With r2SCAN on r2SCAN+rVV10 geometries, we obtain for intact adsorbed MeNH2 on bare NiSi(010), in the setting Pnma, whose b is the shortest axis (coverage 0.89 per nm²) (remark: the thin slab distorts; the surface is metastable, as it has a lower form) a surface work function in the presence of the adsorbate of 3.83 eV.
With r2SCAN on r2SCAN+rVV10 geometries, we obtain for reacted 2,2,6,6-tetramethyl-3,5-heptanedione (enol) (split into C11H19O2 (on Mo) and H (on O)) on Mo(110) with half a monolayer of O adsorbed at three-fold hollows in a (2×1) pattern (adsorbate coverage of 0.55 per nm²) (remark: other products may be lower) a surface work function in the presence of the adsorbate of 3.98 eV.
Calculations on intact adsorbed Ge(OMe)4 on clean (111) surface of copper (adsorbate coverage of 1.14 per nm²) with r2SCAN on r2SCAN+rVV10 geometries (remark: at best metastable, as a reacted form is lower) yield a surface work function in the presence of the adsorbate of 4.28 eV.
Calculations on the adsorbed product of the step Me* → CH2* + H* (earlier: Me is adsorbed alone) on clean (111) surface of rhodium (adsorbate coverage of 1.01 per nm²) with r2SCAN on r2SCAN+rVV10 geometries (remark: the product may have lower forms) yield a surface work function in the presence of the adsorbate of 4.91 eV.
Calculations on intact adsorbed SiMe3(NMe2) on clean (111) surface of palladium (adsorbate coverage of 0.95 per nm²) with r2SCAN on r2SCAN+rVV10 geometries yield a surface work function in the presence of the adsorbate of 3.96 eV.
Calculations on the adsorbed product of the step BH3 → BH2* + H* on bare W(110) (coverage 0.88 per nm²) with r2SCAN on r2SCAN+rVV10 geometries (remark: the product may have lower forms) yield a surface work function in the presence of the adsorbate of 4.77 eV.
Calculations on adsorbed atomic N on clean (0001) surface of cobalt (adsorbate coverage of 1.19 per nm²) with r2SCAN on r2SCAN+rVV10 geometries yield a surface work function in the presence of the adsorbate of 5.09 eV.
Calculations on the adsorbed product of the step MoCl5 → MoCl4* + Cl* on clean (110) surface of niobium (adsorbate coverage of 0.81 per nm²) with r2SCAN on r2SCAN+rVV10 geometries (remark: the product may have lower forms) yield a surface work function in the presence of the adsorbate of 3.95 eV.